First-principles data

Formula  Symmetry  Functional  Result
cubic InBi  No. 216  hybrid DFT (HSE06)  density of states N(E) averaged over approximately EF ± 0.4 eV 0.064 states/eV per atom
alpha-Sn  No. 227  PBEsol+D3(BJ)  density of states N(E) averaged over approximately EF ± 0.4 eV 0.093 states/eV per atom
orthorhombic Pd2Ag2Ga  No. 69  vdW-DF-cx  density of states N(E) averaged over approximately EF ± 0.4 eV 0.273 states/eV per atom
monoclinic Zr4PdPtSi4  No. 12  BEEF-vdW  density of states N(E) averaged over approximately EF ± 0.4 eV 0.597 states/eV per atom; energy of mixing ΔE_mix (reference states: Zr2PtSi2 and Zr2PdSi2, both in space group Immm) -1.044 meV/atom